Calculated properties

r²SCAN+D3(BJ) gives Sc₂Bi₃SbTe₉ (space group Cm, monoclinic) an a of 20.92 angstrom, a cell parameter along the b axis of 4.267 angstrom, a length of lattice vector c of 14.38 angstrom and a β (conventional cell) of 129.6 °.
r2SCAN predicts that the point defect Ga_Hg (next to 4 Te) in ordered HgSe₀.₂Te₀.₈ (space group I4̄, tetragonal) (1 in 15) has an a of 10.26 angstrom, a length of lattice vector c of 6.488 angstrom, a ⟨d⟩ from the doped site to its 4 NNs of 2.671 angstrom and a change in cell volume per atom of -0.146 %.